Calculated properties

Q: What does WC give for Ba2CaTi3O9 (Amm2) (remark: doubtful: it includes the strain energy of another functional's geometry)?
A: The heat of formation is -3.19 eV per atom.

Task: estimate the rev-vdW-DF2 result for W3TiSe5Te3 (P3m1).
Answer: heat of formation -0.46 eV per atom